compound  system  functional  remark  defect level (+1/0) above EV of a-Al₂O₃ [eV]
defect complex of an oxygen vacancy and an added hydrogen atom near the a-Al₂O₃/a-SiO₂ heterointerface  in the amorphous Al₂O₃, 2.1 Å away from interface 1  TASK  one site in one model; a metastable level in HSE06; the same calculation in HSE06 missed its lab check  4.72